Computed values

DD-PBE0 on HSE06 geometries gives La on Al's site next to Zr on Al's site in α-Al2O3 (R-3c) (charge 0, spin 1/2, about C3 symmetry, nucleus: Al with 6 O at 1.84 to 2.01 Å, 3.56 Å from the atom with the most spin, mean of 3 alike) (remark: the isotropic part lacks core polarization) an isotropic ²⁷Al HFCC of 3.46 MHz and a b(²⁷Al) = (A_∥ − A_iso)/2 of 0.55 MHz.

HSE06 hybrid DFT predicts that Zn on Al's site next to a vacancy of Al in wurtzite AlN (P63mc) (charge -1, spin 3/2, about Cs symmetry, nucleus: Al with 4 N at 1.84 to 1.89 Å, 1.84 Å from the atom with the most spin, mean of 2 alike) (remark: the isotropic part lacks core polarization) has an isotropic ²⁷Al HFCC of -9.25 MHz and a b(²⁷Al) = (A_∥ − A_iso)/2 of 0.51 MHz.